Simulation summary

RuAl(110) with a terrace Br coverage of 4.0 nm⁻², etch step *AlBr + *Br → AlBr2(g) (the Al is an adatom, and takes Br from the terrace), 1.00 nm² supercell by r²SCAN+rVV10 (remark: other bonds change too; r2SCAN+rVV10's magnetism here may be an artefact; the saddle may be that of another motion) → Al-Br distance at the transition state (a bond that the reaction forms) 2.27 Å, Ru-Br distance at the transition state (a bond that the reaction breaks, shorter of two) 5.29 Å, Ru-Br distance at the transition state (a bond that the reaction breaks, longer of two) 5.34 Å, lower bound on the transition state's imaginary frequency 42 cm-1